Calculations on inward migration of O at Al-terminated γ-TiAl(110) (indices of the four-atom cell, the most weakly bound atom of an adsorbed layer of 10.2 O atoms/nm² (7 per cell), with the others left on the surface, from its most stable site on the surface to that up to 2.15 Å deep) with r²SCAN+rVV10 on rescaled rev-vdW-DF2 geometries (remark: not checked against measurements; the slab may have a lower magnetic state; the saddle leads to a state with another adatom moved) yield an overall energy barrier without zero-point correction of 1.03 eV.
With detailed balance with unit sticking on r²SCAN+rVV10//rev-vdW-DF2, we obtain for atomic F adsorbed on Al-terminated D023-ZrAl3(110) (remark: the same calculation in rev-vdW-DF2 missed its lab check on binding energies) a log10 k_des (s⁻¹) at 200 °C of -45.3, a log10 k_des (s⁻¹) at 300 °C of -34.8 and a log10 k_des (s⁻¹) at 400 °C of -27.5.
With DFT-HSE06, we obtain for an O interstitial near the Al₂O₃/Al₀.₂₅Ga₀.₇₅N(0001) interface (0.5 Å into the Al0.25Ga0.75N from interface 1, the Ga face, (0001), of Al0.25Ga0.75N against Al2O3, bonded to 1 Al + 3 Ga at charge +2, bonded to 1 Al + 2 Ga at charge -2) (remark: one site in one model; includes a wider rearrangement of the stack; the defect moves or rebonds away from this site; its depth differs with its charge; this method missed its lab check) an effective correlation energy U for defect charge q = 0 of 1.99 eV and an effective correlation energy U for defect charge q = -1 of -0.30 eV.
With RPBE//r²SCAN+rVV10, we obtain for the reaction OH* + NH3 → NH2* + H2O (surface group's replacement) on hydroxylated rutile SnO₂(110) at terminal and bridging OH coverages of 4.7 and 4.7 per nm² (slab model with a 1.29 nm² lateral cell) (remark: not checked against measurements; sensitive to the slab's thickness) an E_a (relative to the adsorbed state) of 2.47 eV, an E_TS relative to separated reactants of 2.27 eV and an E_a,rev (from adsorbed products) of 2.02 eV.
Calculations on a Fe atom occupying a La lattice site in hexagonal lanthanum(III) oxide (charge 0, spin 5/2, about C3v symmetry, nucleus: La with 7 O at 2.37 to 2.77 Å, 3.93 Å from the atom with the most spin, mean of 6 alike) with DFT-HSE06 yield a net unpaired spin inside the atomic Voronoi polyhedron of 0.004 electrons, a p-orbital spin population in the atom's PAW sphere of 0.001 electrons, an integrated d spin density inside the atomic PAW sphere of 0.002 electrons and a f-projected spin magnetization within the atom's PAW sphere of 0.001 electrons.
Calculations on the gas-phase dissociation Si(NMe2)(OMe)2⁺ → Si(OMe)2 + NMe2⁺ (rearranged) with ωB97M-V//ωB97X-D3(BJ) (remark: not checked against measurements) yield a ΔE_diss(0 K) of 2.01 eV.
With rev-vdW-DF2, we obtain for monolayer H-MoTe₂ on a monolayer of polar CuGaP₂Se₆ (√3×√3 on 1×1 cells, rotated by 30°, the polar layer strained to fit, the polar layer's dipole away from H-MoTe2, which lies on its side without the Cu) (remark: not checked against measurements; the polarity is only the starting one, as the polar layer doesn't keep both; sensitive to the choice of valence shells) a binding energy per area between adjacent layers of 22.13 meV Å⁻² and a d_int (distance between the layers' facing atomic planes) of 3.330 Å.
With HSE06//r²SCAN+rVV10, we obtain for the reaction OH(surface) + HCl(g) → Cl(surface) + H2O(g) on hydroxylated monoclinic ZrO2(001), with 7.5 bridging OH per nm², after replacing 7.5 OH per nm² by Cl (1.07 nm² cell) (remark: not checked against measurements) a cumulative average reaction energy up to this coverage, starting from zero of 0.13 eV and a mean ΔE_rxn from 5.6 nm⁻² up to this coverage of 0.29 eV.